Task: estimate the DFT (r2SCAN) result for an O atom (bonded to 2 Ga and 1 Zn; to 2 Ga and 2 Zn without the defect; 3.20 Å from the defect) at an O vacancy with one H 3.9 Å away (charge -1; as H on metal; the missing O was bonded to 1 Ga and 3 Zn; the metals nearest to the vacant site are Ga at 1.6 Å, Zn at 1.6 Å, Ga at 2.0 Å, Ga at 3.2 Å and Ga at 3.3 Å) in a-InGaZnO (In:Ga:Zn = 1:3:2) (remark: not checked against measurements; a learned potential made the glass; it may ionize in a larger cell; metals trap two of the electrons, and in HSE06 such forms are almost never as stable as charge +1; without the cell's charged background, about 0.2 eV higher per unit of positive charge; with the core hole its sign may differ).
Answer: O 1s BE shift (initial state only) vs. mean O BE of the defect-free film 0.10 eV and O 1s BE shift (initial state only, same atom, defective minus pristine) 0.05 eV

Task: estimate the r2SCAN ΔSCF on r2SCAN+rVV10 geometries result for an I atom (no bond to the surface; accepting 3 H bonds from N; one of 2 alike) of reacted SiH2I2 (split into SiH2 (on N) and 2 × I (with no bond to the surface)) on TiN(111), with a full layer of NH in the places of the next N (coverage 1.08 per nm²) (remark: not checked against measurements; an idealized termination; other products may be lower).
Answer: I 3d5/2 BE shift, initial-state part (adsorbate-free surface WF added, reference: I bonded to Si in gas-phase SiH2I2) -4.29 eV

Q: What does ωB97M-V//ωB97X-D3(BJ) give for the entrance complex for the Zn(C2H4)(C2H5) + NH3 abstraction channel of the gas-phase Zn(C2H5)2 + NH2 reaction (spin-1/2 state) (remark: not checked against measurements)?
A: The ΔH(298 K) relative to separated reactants is -94.8 kJ mol⁻¹.

Q: What does DFT (r2SCAN) give for the 13 O atoms (those within 4 Å of the defect) at an O vacancy holding one H (charge +1; as H on metal; the missing O was bonded to 1 Ga and 3 Zn; nearest metals Zn at 1.9 Å, Zn at 1.9 Å, Ga at 2.0 Å, Zn at 2.4 Å and Zn at 3.7 Å) in amorphous Ga-Zn oxide (Ga:Zn = 1:1) (remark: not checked against measurements; a learned potential made the glass; without the cell's charged background, about 0.2 eV higher per unit of positive charge)?
A: The average initial-state O 1s BE shift vs. the same atoms in the defect-free cell is 0.23 eV.

Q: What does r2SCAN+rVV10 give for a ferroelectric o-phase (Pca21) Hf0.5Zr0.5O2 (001) layer between two grounded Ti-terminated TiN (111) contacts (8 cation planes thick, ordered alloy, rock-salt TiN strained to fit the film, abrupt single-domain model, polarization counted from cubic fluorite, with Nb in place of all the outermost cations and 1/2 O added for each outermost cation at its top interface, polarized away from the top interface) (remark: not checked against measurements; the film became distorted at an interface)?
A: The fraction of the bulk out-of-plane polarization retained at the center of the film is 77 %.

Task: estimate the PBEsol on r2SCAN geometries result for yttrium diffusing by the vacancy mechanism in IrAl [Pm-3m] (on the Al sublattice, in a pair with one Al vacancy) (remark: not checked against measurements).
Answer: vacancy–solute binding energy, positive for attraction 0.04 eV

Q: What does r2SCAN on HSE06 geometries give for a complex of a vacant oxygen site and a magnesium dopant on a hafnium site in HfZrO4 [Pc] (polar orthorhombic phase, Hf and Zr in alternate (001) planes, charge +1, spin 1/2, on the O site with 2 Hf and 1 Zr at a mean 2.11 Å, about C1 symmetry, nucleus: O with 2 Zr at 2.15 to 2.26 Å and 1 Mg at 2.21 Å, with the most spin) (remark: this charge is never the stable one)?
A: The ¹⁷O quadrupole coupling constant is -12.7 MHz and the local spin population from Voronoi analysis is 0.755 electrons.

Q: What does LC-ωPBE-D3(BJ)/SMD//B3LYP-D4 give for the rupture of the Si–N linkage upon H2PO4⁻ attack on Si(NH2)F2–N(SiH3)2 (a molecular model of silicon nitride) in aqueous media (with 3 extra explicit water molecules and 1 M etchant, via an associative route) (remark: this method missed its lab check; in ωB97M-V/SMD it lies below a neighboring minimum, so is no barrier from that side)?
A: The ΔG(TS4) vs. separated reactants (H transfer, 25 °C) is -43.9 kJ mol⁻¹.

Task: estimate the DFT (r2SCAN) result for hydrogen interstitial (H_i) in a-In-W-Zn-O with In:W:Zn = 3:1:2 (charge -1, H coordinated by Zn at 1.64 Å and In at 2.06 Å, nearest-neighbour O of H at 2.63 Å) (remark: a learned potential made the glass; this method's wavenumbers just missed their lab check).
Answer: top harmonic frequency among the H vibrations 1474 1/cm and net Bader charge of H -0.41 e

Task: estimate the LAK on r2SCAN geometries result for a Zn atom (bonded to 4 O; 3.96 Å from the defect) at an O vacancy with one H 2.7 Å away (charge -1; as H on metal; the missing O was bonded to 1 In, 1 Ga and 1 Zn; the metals nearest to the vacant site are Zn at 1.8 Å, In at 1.8 Å, In at 2.8 Å, In at 2.9 Å and Ga at 3.1 Å) in a-InGaZnO (In:Ga:Zn = 4:2:3) (remark: such values missed their lab check; a learned potential made the glass; metals trap two of the electrons, and in HSE06 such forms are almost never as stable as charge +1).
Answer: C_Q(⁶⁷Zn) 16.2 MHz

Task: estimate the DD-RSH-CAM result for Be on Sc's site in cubic Sc2O3 [Ia-3] (on the 24d site with 6 O neighbours at a mean 2.12 Å).
Answer: shortest Be–O bond length, q = +3 1.59 Å, off-center displacement of Be (charge state +3) 0.87 Å, shortest Be–O bond length, q = +1 1.64 Å, off-center displacement of Be (charge state +1) 0.68 Å, shortest Be–O bond length, q = -1 1.59 Å and off-center displacement of Be (charge state -1) 0.83 Å

Task: estimate the hybrid DFT (HSE06) result for a complex of a beryllium dopant on a boron site and an aluminum dopant on a boron site in hexagonal BN (at the measured lattice, charge 0, spin 1/2, about C1 symmetry, nucleus: N with 3 B at 1.43 to 1.47 Å, 2.4 Å from the atom with the most spin).
Answer: ¹⁴N isotropic hyperfine coupling constant 4.98 MHz, nitrogen-14 anisotropic hyperfine parameter (A∥ − a)/2 2.65 MHz, e²Qq/h (¹⁴N) 0.56 MHz, asymmetry of the EFG tensor 0.64, local spin population from Voronoi analysis 0.045 electrons and atomic s spin population ρ_s (PAW sphere) 0.002 electrons

Task: estimate the PBE0-D3(BJ)/SMD//B3LYP-D4 result for the aqueous cleavage of the Si-Si bond of SiH2(SiH3)-SiH3 (a cluster model of silicon) by HF (6 further explicit waters, etchant at 1 mol/L, associative path) (remark: this method missed its lab check).
Answer: ΔG of the reactant complex vs. separated reactants (25 °C) 30.1 kJ mol⁻¹, Gibbs free energy of the first transition state (Si-F bond formation and 2 H transfers) relative to the separated reactants at 25 °C 85.9 kJ mol⁻¹, free energy ΔG of the reaction intermediate referenced to infinitely separated reactants (adduct, 25 °C) 74.8 kJ mol⁻¹, Gibbs free energy of TS2 (Si–Si cleavage and H transfer) relative to the separated reactants at 25 °C 111.0 kJ mol⁻¹ and ΔG of the product complex vs. separated reactants (25 °C) -19.2 kJ mol⁻¹

Q: What does CCSD(T)//ωB97X-D3(BJ) give for the insertion channel of the gas-phase GeH2 + ScBr3 reaction leading to Sc(GeH2Br)Br2 (remark: the same calculation in ωB97M-V missed its lab check on transition metals' reaction enthalpies; the bond is only partly broken in the product)?
A: The molar reaction enthalpy Δ_rH at T = 298 K is -151.6 kJ mol⁻¹.

Q: What does r2SCAN+rVV10 give for Ge/Ce co-substituted Pca2₁ Hf0.5Zr0.5O2 (Ge on 3.12% of cation sites, Ce on 3.12% of cation sites) (unstressed, one Hf15Zr15GeCeO64 special quasi-random structure, single-domain, long axis labelled 1, positive 3 along the polarization relative to the fluorite parent phase) (remark: not checked against measurements)?
A: The elastic constant C11 is 360 GPa, the elastic constant C22 is 392 GPa, the elastic constant C33 is 385 GPa, the elastic constant C23 is 132 GPa, the elastic constant C13 is 109 GPa and the elastic constant C12 is 141 GPa.

Task: estimate the DFT (LDA) result for a parallel bilayer of GaSe-type InTe in AbbA BccB stacking (site order: bottom to top, uppercase = anion) (remark: not checked against measurements).
Answer: vertical distance between the nearest atomic planes of adjacent layers 3.065 Å, ΔV (top vacuum − bottom vacuum) -56.1 mV, interlayer shear mode frequency in the rigid-layer approximation 14.2 1/cm, ω_LBM (rigid layers) 22.6 1/cm and change in average atomic-site electrostatic potential from the bottom layer to the top layer -58.8 mV

Task: estimate the rev-vdW-DF2 result for Ni(CH3N(CH3)CH2CHN(CH3)CH3)Cl2 on Ni(111) (remark: some starts fell apart, so it may be short-lived).
Answer: q_ads (Bader) -0.53 e and work function change upon adsorption at one adsorbate per 1.32 nm² -1.42 eV

Task: estimate the r2SCAN+rVV10//rev-vdW-DF2 result for SiHCl2 adsorbed on Si-terminated MnP-type RhSi(011) (axes b < a < c) precovered with 12.6 Si per nm² (1.58 nm² cell) (remark: the same calculation in rev-vdW-DF2 missed its lab check on clean surfaces; the search may have missed a lower arrangement of the layer).
Answer: formation energy E_f with respect to gaseous HCl, SiH4 and H2 -2.56 eV

Task: estimate the HSE06 on r2SCAN+rVV10 geometries result for an α-In2Se3-type monolayer of AlInSe3 (Se-Al-Se-In-Se from the bottom) (relaxed from a polar start, fourfold metal below and sixfold above) (remark: not checked against measurements; another form is lower than the polar one).
Answer: computed VBM–CBM gap 1.82 eV

Task: estimate the rev-vdW-DF2 result for the transition state for diffusion of B into the Mo/Si-terminated tetragonal MoSi2(110) surface (1.9 boron atoms nm⁻², on the path linking the energetically preferred surface and subsurface (to 2.15 Å depth) positions) (remark: the highest saddle may be that of a move along the surface; the saddle leads to a state with a displaced host atom).
Answer: signed vertical distance of B above the clean slab's top atoms 1.00 Å, minimum B–Si interatomic distance 1.84 Å, minimum B–Mo interatomic distance 2.37 Å and q_Bader(B) -1.60 e

Q: What does optB88-vdW//rev-vdW-DF2 give for the reaction 2 Ni(EtCp)2(g) + 3 Al(CH3)3(g) → Ni2Al3(s) + 4 cyclo[C(CHCH3)CHCHCHCH](g) + 5/4 C2H4(g) + 13/2 CH4(g) (remark: this method missed its lab check, putting depositions too far uphill)?
A: The electronic energy change of the reaction, ΔE is -3.06 eV, the thermodynamic driving force as ΔG of reaction at 200 °C, each gas at 1 bar is -6.79 eV, the thermodynamic driving force as ΔG of reaction at 300 °C, each gas at 1 bar is -7.52 eV and the thermodynamic driving force as ΔG of reaction at 400 °C, each gas at 1 bar is -8.23 eV.

Q: What does harmonic transition-state theory on RPBE//rev-vdW-DF2 give for the reaction Al(N(CH3)2)(CH3)* → Al(N(CH3)2)* + CH3* on Al-terminated D023-ZrAl3(110)?
A: The log10 of the forward rate constant in s⁻¹ at 200 °C is 4.3, the log10 of the forward rate constant in s⁻¹ at 300 °C is 5.7, the log10 of the forward rate constant in s⁻¹ at 400 °C is 6.7 and the base-10 logarithm of the per-site reverse rate constant in s⁻¹ at 300 °C and unit coverages is 10.7.

Q: What does HSE06 on r2SCAN geometries give for a Zn atom (bonded to 4 O at 1.89 to 2.14 Å) in a-InGaZnO (In:Ga:Zn = 1:1:2) (non-defective cell, melt-quench realization 8) (remark: such values missed their lab check; a learned potential made the glass)?
A: The C_Q(⁶⁷Zn) is 27.5 MHz.

Q: What does ωB97X-D3(BJ) give for the gas-phase ligand exchange Ti(N(CH3)2)3Cp + AlCl3 → Ti(N(CH3)2)3Cl + AlCpCl2?
A: The length of the reacting Ti–C bond in the first reactant is 2.39 Å, the Mayer bond order of the first reactant's reacting titanium–carbon bond is 1.74, the q_Hirshfeld(Ti) in the first reactant is 0.44 e, the Al–Cl interatomic distance for the bond undergoing reaction in the second reactant is 2.07 Å, the BO_Mayer(Al–Cl) of the reacting bond in reactant 2 is 1.27 and the Hirshfeld charge on Al in the second reactant is 0.54 e.